Computed values

Calculations on AlCaHSi (space group P3m1, #156) with PBE yield a net magnetic moment of 0.0 μB per atom.

With r2SCAN+U, we obtain for HNi2O3 (space group C2/m, #12) a net magnetic moment of 0.2 μB per atom.

Calculations on CuAuF5 (copper gold fluoride) (space group C2/c, #15) with PBE yield a net magnetic moment of 0.0 μB per atom.

Calculations on I2O6Pb (space group C2/c, #15) with PBE yield a net magnetic moment of 0.0 μB per atom.

Calculations on K3CrO4 (potassium chromium oxide) (space group Fmm2, #42) with r2SCAN+U yield a net magnetic moment of 0.0 μB per atom.

With r2SCAN, we obtain for AsMn3Sb2 (space group C2/c, #15) a net magnetic moment of 1.9 μB per atom.

Calculations on Na3Li3Al2P4 (space group Pmm2) with r2SCAN yield a net magnetic moment of 0.0 μB per atom.

With r2SCAN+rVV10, we obtain for ClCs5S2 (space group Pna2_1, #33) a net magnetic moment of 0.0 μB per atom.

With HSE06+D3, we obtain for Mn2FeCl6 (manganese iron chloride) (space group Pnnm, #58) a net magnetic moment of 0.0 μB per atom.

With r2SCAN+rVV10, we obtain for MnBe5P4 (manganese beryllium phosphide) (space group I-4, #82) a net magnetic moment of 0.0 μB per atom.

With r2SCAN+U, we obtain for CrH2MnO4 (space group Pc, #7) a net magnetic moment of 0.0 μB per atom.

Calculations on CaSnF6 (calcium tin fluoride) (space group Fm-3m, #225) with PBE yield a net magnetic moment of 0.0 μB per atom.

With r2SCAN+rVV10, we obtain for ZrCl3 (zirconium chloride) (space group P-62m, #189) a net magnetic moment of 0.0 μB per atom.

With PBE, we obtain for EuGd2Se4 (space group I-42d) a net magnetic moment of 1.0 μB per atom.

With PBE, we obtain for NiCuAl2 (space group Fm-3m) a net magnetic moment of 0.0 μB per atom.

With r2SCAN, we obtain for U4Re7Si6 (uranium rhenium silicide) (space group Im-3m, #229) a net magnetic moment of 0.1 μB per atom.